Calculated properties

Compound; System; Functional; Remark; net areal density of Mo atoms added per cycle at 100 °C [atoms/nm²]; net areal density of Si atoms added per cycle at 100 °C [atoms/nm²]
thermally activated (plasma-free) ALD of MoSi₂ on tetragonal MoSi₂(112) with Si termination, half-cycles in the order Mo(C₆H₆)₂, SiH₃CH₃; doses: 10 Pa for 2 s then 100 Pa for 10 s, with 5 s purges; a mean-field microkinetic model on optB88-vdW//rev-vdW-DF2 (worse than guessing on published processes); "this model missed its lab check; the model has no sink for the precursor's carbon, so any that stays limits growth; saturation is unsure, as dense layers rebuild the surface; no growth of MoSi2; that may be false, as this functional puts deposition too far uphill; the lack of growth may be false, as a ligand can't leave in the model"; 0.00; 0.00
thermal ALD of Mo₅Si₃ on Si-terminated Mo₅Si₃(110) using Mo(N(CH₃)₂)4 followed by SiH₂I₂; doses: 10 Pa for 2 s then 100 Pa for 10 s, with 5 s purges; a mean-field microkinetic model on r²SCAN+rVV10//rev-vdW-DF2 (worse than guessing on published processes); "this model missed its lab check; growth from the precursor alone may be false; the model has no sink for the precursor's carbon, so any that stays limits growth; some by-products' volatility is assumed; no growth of Mo5Si3, with solid SiC favoured; that may be false, as this functional puts deposition too far uphill"; 0.00; 0.00